First-principles data

With r2SCAN, we obtain for TiPtSi (F-43m) (+1% biaxial strain in the (001) plane) a strain energy per atom of 2.255 meV per atom and an average in-plane stress (tensile positive) of 2.266 GPa.